DFT results

1. bare InP(110), reaction H2O → OH* + H* (dissociative adsorption), 1.47 nm² cell: ωB97M-V//r2SCAN+rVV10 (remark: r2SCAN+rVV10 missed its lab check on barriers) ΔE‡ (from the adsorbed state) 1.51 eV, ΔE‡ measured from the infinitely separated reactants 0.57 eV, Eb,rev from an intermediate state 0.33 eV
2. tetragonal P42/nmc Hf0.5Zr0.5O2 with Sr substituting 6.25% of the cation sites and charge-compensating vacancies on 3.12% of the O sites, epitaxially strained to the (001) plane of the polar phase at 0% biaxial strain, in its own lowest-energy orientation, single Hf15Zr15Sr2O62 SQS: DFT (LDA) (remark: the same calculation in r2SCAN+rVV10 missed its lab check; the tetragonal cell is distorted, and is tetragonal only on average) relative energy with respect to the ferroelectric Pca2_1 film -15.2 meV per formula unit
3. an adlayer of CH3O on Si/Ti-terminated Ti5Si3(0001), 1.44 nm² cell: rev-vdW-DF2 (remark: the program warned about an electronic state) electron work function at a surface coverage of 0.7 nm⁻² 4.14 eV, mean atoms-in-molecules (Bader) net charge per adsorbate at 0.7 per square nanometre -0.71 e, electron work function at a surface coverage of 2.8 nm⁻² 3.38 eV, electron work function at a surface coverage of 3.5 nm⁻² 3.36 eV, electron work function at a surface coverage of 4.2 nm⁻² 3.35 eV, mean atoms-in-molecules (Bader) net charge per adsorbate at 4.2 per square nanometre -0.63 e
4. a regular Hf-O bond near the interface of HfO2 on Ge(001), 1.8 Å into the amorphous HfO2 from interface 1, the upper (001) face of Ge against HfO2, total charge 0, reaction: among the atoms of Hf-O + H2O, a step that breaks Ge-Ge, O-Hf, O-Hf, Hf-O and O-H and forms Ge-O, Hf-O, Hf-O and O-H: RPBE (remark: one path at one site in one model; an end point may not be fully relaxed; the path dips below its start; not checked against measurements) reaction energy -0.72 eV
5. tausonite (O3SrTi), platinum incorporated on the titanium sublattice: DFT-r2SCAN (remark: this charge state isn't settled) d_min(Pt–O), q = +4 1.92 angstrom, displacement of Pt from the lattice site in charge state +4 0.02 angstrom, d_min(Pt–O), q = 0 1.98 angstrom, displacement of Pt from the lattice site in charge state 0 0.01 angstrom, d_min(Pt–O), q = -2 2.02 angstrom, displacement of Pt from the lattice site in charge state -2 0.00 angstrom
6. m-phase HfO2(001) contacted on both sides by Ti3AlC(001), C on O's site (1.5 Å outside the electrode's outer plane; nearest its centre are C at 0.0 Å, Al at 2.0 Å and Hf at 2.1 Å) in a stack: PBEsol on r2SCAN geometries (remark: atoms' shifts narrowly missed their lab check; one small model of the interface; atoms move off their sites; the stack's own moments are left out) initial-state contribution to the defect-induced Ti 2p binding-energy shift of an atom 3.7 Å from the defect's center -0.05 eV, defect-induced O 1s core-level binding energy shift (initial-state approximation, single atom at 3.8 Å from the defect centre, lower-valued of 2 groups there) -0.06 eV, defect-induced O 1s XPS binding energy shift in the initial-state approximation for the one atom of the higher-valued of 2 types located 3.8 Å from the center of the defect 0.15 eV, initial-state contribution to the defect-induced C 1s binding-energy shift of an atom 4.0 Å from the defect's center 0.03 eV
7. hydroxylated α-Al2O3(0001) (15.3 bridging OH/nm²), C atom (in a molecule with no bond to the surface; bonded to 3 H and C; one of 4 alike) of intact adsorbed SiH2(NEt2)2, surface coverage 0.73 nm⁻²: HSE06 ΔSCF on r2SCAN+rVV10 geometries (remark: its lab check passed, but had no case like this) C 1s core ionization energy (relative to the vacuum level of the surface with no adsorbate, calibrated using one experimental peak) 289.26 eV
8. zincblende GaP, phosphorus on the gallium site, charge +1, spin 1/2, about C3v symmetry, nucleus: Ga with 4 P at 2.36 Å, 5.87 Å from the atom with the most spin, mean of 3 alike: PBEsol on HSE06 geometries (remark: the isotropic part lacks core polarization) isotropic hf interaction constant a of ⁶⁹Ga 46.2 MHz, axial hyperfine coupling constant b of ⁶⁹Ga (with A∥ = a + 2b) 1.93 MHz
9. reaction Ru(tmm)(CO)3* → Ru(tmm)(CO)2* + CO* on Al-terminated RuAl(100) precovered with 14.9 Al per nm², 1.61 nm² cell, tmm: trimethylenemethane: harmonic transition-state theory on optB88-vdW//rev-vdW-DF2 (remark: the same calculation in rev-vdW-DF2 missed its lab check on clean surfaces' barriers; the surface itself rearranges; an adsorbed state may be short-lived; the saddle has no imaginary mode on a rigid slab; the layer is metastable; may be too fast, as any rise to the separated fragments isn't counted) log10 of the forward rate constant in s⁻¹ at 200 °C 12.4, log10 of the forward rate constant in s⁻¹ at 300 °C 12.4, log10 of the forward rate constant in s⁻¹ at 400 °C 12.5
10. additional indium atom in the amorphous CaMgSi2O6 matrix, defect charge +1, ensemble average over cells: r2SCAN+rVV10 on r2SCAN geometries (remark: not checked against measurements; a learned potential made the glass; a lower path may be missing) activation barrier for moving 10 Å from the ground-state site 2.37 eV
11. silicon-rich hydrogenated amorphous silicon nitride (SiN:H) with 13% H (modelled as Si52N56H16), reaction Si-Si + NH3 → Si-NH2 + H-Si of one molecule with one Si-Si bond, at one 2.36 Å bond picked as typical, with the attacked Si bonded to 1 H, 2 N and 1 Si, and the leaving Si to 3 N and 1 Si at angles of 104°, 107° and 116° to the bond, with the molecule beside it, before it reacts: r2SCAN+rVV10 (remark: the glass is a bond-switching model) net atomic charge on the attacked Si (Bader) 2.52 e, net Bader charge on the departing Si 2.08 e, Bader effective charge of the N atom originating from the molecule -1.38 e, net Bader charge on the transferring H 0.41 e
12. rutile (O2Ti), iron incorporated on the titanium sublattice, μ_tot(q = +2) = 4 μB, μ_tot(q = +1) = 3 μB: DFT-HSE06 (remark: one charge is never the lowest (negative U); the spin is unsure; depends on the cell's size; from an extrapolated curve; such values missed their lab check) Franck–Condon relaxation energy in charge state +2 after a vertical transition from charge state +1 0.74 eV, dimensionless Huang–Rhys coupling constant S for the defect relaxing in charge state +2 from its charge +1 geometry 20
13. CTa (space group Fm-3m, no. 225), vacancy-mediated osmium diffusion, substitutional on the Ta site, paired with V_Ta: optB86b-vdW on r2SCAN geometries (remark: not checked against measurements; activation energies built on it missed their lab check) migration barrier in all three dimensions 4.79 eV, E_saddle,max (solute hops) − E_min (solute–vacancy pair) 3.24 eV
14. zinc-blende ZnS (space group F-43m), Ta on Zn's site: r2SCAN with HSE06 band edges (remark: spin-orbit coupling matters here, and is left out; less sure for a partly filled d or f shell; the host's gap may be too narrow) (+2/+1) level relative to the valence band maximum 1.24 eV, (+2/+1) level's depth below the conduction band minimum 2.14 eV, (+1/0) level relative to the valence band maximum 2.98 eV, (+1/0) level's depth below the conduction band minimum 0.39 eV
15. bare Mo(110), band of the symmetric C-H stretch of CH3 bonded to O (one mode per cell) at the reacting site before the step OMe* → H2C=O* + H* (earlier: OMe is adsorbed alone), 1.1 nm² cell: r2SCAN+rVV10 mean internuclear distance r of the bonds taking part in the stretch 1.093 angstrom, longitudinal interatomic force constant (Cartesian IFC) of the bond 30.0 eV/Å²
16. the reaction Si3H8* → SiH3SiHSiH3* + H* on Co/Si-terminated CoSi(100) precovered with 13.7 Si per nm², 1.17 nm² cell: harmonic transition-state theory on RPBE//rev-vdW-DF2 log10 of the site-normalized backward rate constant in s⁻¹ at unit coverages, 300 °C -3.3, log10 of the reaction probability per gas-surface collision at 300 °C -11.5